Computed values

MnFePtCo$_{5}$ in Pmmm, uniaxial [001] strain of -2.4%
functional: DFT-LDA
magnetization M: 1.09 μB per atom

CaMn4O8 in R-3m, -1% biaxial strain in the (0001) plane
functional: DFT (PBEsol)
magnetization M: 0.77 μB per atom

Eu$_{2}$Sc$_{2}$Pt$_{7}$Si$_{2}$ in Pbam
functional: PBE+U
magnetization M: 1.09 μB per atom

Na$_{2}$CrMnO$_{4}$ in C2/c
functional: r2SCAN meta-GGA
magnetization M: 0.00 μB per atom

Ta$_{3}$VO$_{8}$ in P2/m, +2% biaxial (001) strain at constant perpendicular cell length
functional: DFT (PBE)
magnetization M: 0.23 μB per atom

Ni2MnGe in Fm-3m, on the lattice of Ni2MnSn
functional: DFT (PBEsol)
magnetization M: 1.06 μB per atom

VSn$_{3}$S$_{8}$ in P2/m, uniaxial [010] strain of -2.4%
functional: DFT (PBEsol)
magnetization M: 0.06 μB per atom

FeCo in R-3m
functional: DFT (PBEsol)
magnetization M: 2.05 μB per atom
measured: FeCo (CsCl type (B2), Pm-3m): saturation moment per atom 2.35 μB (atomically ordered)

Na$_{2}$FeO$_{3}$ in Cmc2$_{1}$, biaxially strained by +0.5% in the (001) plane
functional: PBE0
magnetization M: 0.00 μB per atom

FeCl2, sheet
functional: revPBE
magnetization M: 1.33 μB per atom

BaAgCoF$_{6}$ in Cc
functional: PBE+U
magnetization M: 0.44 μB per atom

Co$_{2}$GeSi in P2$_{1}$/m
functional: r2SCAN meta-GGA
magnetization M: 0.25 μB per atom